First-principles data

formula, case, method, remark, "base-10 logarithm of the reaction probability per incident gas molecule at 300 °C, if not blocked by the layer"
decomposition of surface-bound CH3OH to surface-bound CH2OH and H on Mo(110) with 5.3 coadsorbed Cl atoms per nm², lateral cell area: 1.12 nm², harmonic transition-state theory on rev-vdW-DF2, "this method missed its lab check on clean surfaces' barriers; the barrier may be too high, as the path starts above the reactants' lowest state; any barrier to entering the layer is left out", -5.9
(CH3)2NNH2* → CH3N(CH2)NH2* + H* on Ir(111) at a MeCp precoverage of 1.9 nm⁻², lateral cell area: 1.61 nm², harmonic transition-state theory on r2SCAN+rVV10//rev-vdW-DF2, "the same calculation in rev-vdW-DF2 missed its lab check on clean surfaces' barriers; any barrier to entering the layer is left out; may be too fast, as any rise to the separated fragments isn't counted", 0.0
elementary step HCHO* ⟶ HCO* + H* on a Ru(0001) surface precovered with 4-isopropyltoluene at 0.6 nm⁻², "1.59 nm² cell, cymene: p-cymene", harmonic transition-state theory on r2SCAN+rVV10//rev-vdW-DF2, the same calculation in rev-vdW-DF2 missed its lab check on clean surfaces' barriers; any barrier to entering the layer is left out, 0.0
the reaction Rh(EtCp)(cod)* → Rh(EtCp)* + cod* on Rh(211) precovered with 11.2 H per nm², "1.78 nm² cell, cod: 1,5-cyclooctadiene", harmonic transition-state theory on rev-vdW-DF2, "this method missed its lab check on clean surfaces' barriers; the barrier may be too high, as the path starts above the reactants' lowest state; a lower path, on which other bonds change too, may exist; DFT didn't follow the whole path; may be too fast, as any rise to the separated fragments isn't counted", 0.0